Simulation summary

Crystal	Symmetry	Case	Functional	Remark	Enthalpy of formation [eV per atom]
HfZrS2Se2	Cm	free-standing 2D crystal, thickness 1 layer	r²SCAN+D3(BJ)	-	-1.64
NbAu4	R-3m	-	MACE-MPA-0 (machine-learned potential)	-	-0.02
Tl2Pd3Se4	Fmmm	-	PBEsol	-	-0.34
Sc3FeAg2	Cmmm	-	r²SCAN	-	-0.13
GeBiGaTe4	C2/m	free-standing 2D crystal, thickness 1 layer	PET-OMat-S (machine-learned potential)	doubtful: it includes the strain energy of another functional's geometry	-0.14
IrAl3	Cmcm	-	r²SCAN+rVV10	doubtful: it includes the strain energy of another functional's geometry	-0.68
TiNiAg	I4mm	-	MACE-MPA-0 (machine-learned potential)	-	-0.15
Fr3K2AgSb2	R-3m	-	r²SCAN	-	-0.51
HfTi4W	Cmmm	-	WC	-	0.04
Ba4Ca4Zn3Cd	Cm	-	PET-OMAD-S (machine-learned potential)	-	-0.14
MgAc2O4	I4/mmm	-	MACE-MPA-0 (machine-learned potential)	-	-3.26
Y2RuNi	Fm-3m	-	optB86b-vdW	doubtful: it includes the strain energy of another functional's geometry	-0.39
BaSb2P	C2/m	-	HSE06	-	-0.60
Cr3Rh5	Amm2	-	SevenNet-l3i5 (machine-learned potential)	-	-0.14
TaTe2Br2	C2/m	-	HSE06	doubtful: it includes the strain energy of another functional's geometry	-0.60
LaPtAuGa2	P4/nmm	-	OFR2	doubtful: it includes the strain energy of another functional's geometry	-0.91
Cs2TlCl5	I4mm	-	PBEsol	-	-1.45
Ti3Bi	I4/mcm	-	LDA	doubtful: it includes the strain energy of another functional's geometry	-0.12
MoReSn2S8	P-6m2	-	LDA	doubtful: it includes the strain energy of another functional's geometry	-0.42
CsTlSe2	I4/mcm	-	WC	-	-0.67
MoCoNi	P3m1	-	PBEsol	-	0.19
ErCuPb	P63mc	-	SevenNet-0 (machine-learned potential)	-	-0.39
TaFeCo2As2	Pmc21	-	rMS-RPBEl	doubtful: it includes the strain energy of another functional's geometry	-0.30
Hf4GeC2Bi	P-6m2	-	HSE06	doubtful: it includes the strain energy of another functional's geometry	-0.78